{"compound": "H2KSe2Tl", "space_group": "I4/m, #87", "method": "r²SCAN", "distance to the next valence band [eV]": 0.14}
{"compound": "Al3Ga2Sr2", "space_group": "C2/m, #12", "method": "r²SCAN", "mean Bader basin volume (Sr) [Å³]": 21.2, "mean Bader basin volume (Ga) [Å³]": 33.3, "mean Bader basin volume (Al) [Å³]": 22.6}
{"compound": "Ba3Mo2O18P4", "space_group": "P-1, #2", "method": "r2SCAN+U", "electron density of states mass [m_e]": 7.4, "effective density of conduction states at 300 K [per cm³]": 5.1e+20, "distance to the next conduction band of its spin [eV]": 0.01, "distance to the conduction bottom of the other spin [eV]": 0.60, "hole mass [m_e]": 14, "hole density of states mass [m_e]": 5.5}
{"compound": "HfMn2Co9", "space_group": "R-3m", "method": "r²SCAN", "volume [Å³/atom]": 12}
{"compound": "AuFrNpTe3", "space_group": "Cmcm, #63", "method": "r2SCAN+rVV10 shifted to the HSE06 gap", "computed onset above band gap [eV]": 0.41, "onset of direct absorption at 10 per μm [eV]": 1.65, "direct absorption at 589 nm [per μm]": 17, "efficiency of an ideal solar cell 0.5 μm thick by direct absorption [%]": 21.6}
{"compound": "AlRbS4U", "space_group": "P-1, #2", "method": "r2SCAN+rVV10", "computed least direct gap [eV]": 0.73, "computed band gap with spin-orbit coupling [eV]": 0.59}
{"compound": "Ru2Sc4SnZn", "space_group": "R-3m, #166", "system": "recoil-free γ-ray resonance absorption by tin-119", "method": "r²SCAN", "isomer shift against CaSnO3 or SnO2 (Sn) [mm/s]": 1.73, "quadrupole splitting (Sn) [mm/s]": -0.05, "field gradient Vzz (Sn) [×10²¹ V/m²]": 0.58, "field gradient's asymmetry (Sn)": 0.00}
{"compound": "Ba2Pt4Sb3Zn", "space_group": "P-4m2, #115", "method": "r²SCAN", "interband ε2 (0.5 eV)": 40, "interband ε2 (0.75 eV)": 22, "interband ε2 (1 eV)": 15, "interband ε2 (1.25 eV)": 19, "interband ε2 (1.5 eV)": 18, "interband ε2 (2 eV)": 17}
{"compound": "B4LaOs4", "space_group": "P42/n, #86", "method": "r²SCAN", "mean Bader charge (La) [e]": 1.64, "mean Bader charge (Os) [e]": -0.24, "mean Bader charge (B) [e]": -0.18}
{"compound": "SrAu2SiS4", "space_group": "I222", "method": "r2SCAN+rVV10", "electron mass (along a) [m_e]": 0.27, "electron mass (along b) [m_e]": 0.30, "electron mass (along c) [m_e]": 0.41}
{"compound": "Ag2Br4KRb", "space_group": "I222, #23", "method": "r2SCAN+rVV10", "field gradient Vzz (Rb) [×10²¹ V/m²]": 1.67, "field gradient's asymmetry (Rb)": 0.21, "quadrupole coupling size (Rb) [MHz]": 5.40, "highest NQR line (Rb) [MHz]": 2.72, "field gradient Vzz (K) [×10²¹ V/m²]": 0.72, "field gradient's asymmetry (K)": 0.62}
{"compound": "MnS6ScY2", "space_group": "P21/c, #14", "method": "r²SCAN", "field gradient Vzz (Sc) [×10²¹ V/m²]": -3.81, "field gradient's asymmetry (Sc)": 0.79, "quadrupole coupling size (Sc) [MHz]": 20.3, "highest NQR line (Sc) [MHz]": 4.05}
{"compound": "(HBr)2(HI)", "space_group": "Cmc21", "method": "r2SCAN+rVV10 shifted to the HSE06 gap", "refractive index at 589 nm (along a)": 1.64, "refractive index at 589 nm (along b)": 1.92, "refractive index at 589 nm (along c)": 1.92}
{"compound": "I6In2PrTl", "space_group": "R3, #146", "method": "r2SCAN+rVV10 shifted to the HSE06 gap", "refractive index at 589 nm (across c)": 2.46, "refractive index at 589 nm (along c)": 2.34}
{"compound": "uranyl divanadate", "space_group": "P21/c, #14", "method": "r²SCAN", "energy of formation [eV/atom]": -2.9}
{"compound": "Cs2BiCuBr6", "space_group": "Fm-3m", "method": "r2SCAN+rVV10", "field gradient Vzz (Cs) [×10²¹ V/m²]": 0.00, "field gradient Vzz (Bi) [×10²¹ V/m²]": 0.00, "field gradient Vzz (Cu) [×10²¹ V/m²]": 0.00, "field gradient Vzz (Br) [×10²¹ V/m²]": 29.3, "field gradient's asymmetry (Br)": 0.00, "quadrupole coupling size (Br) [MHz]": 218}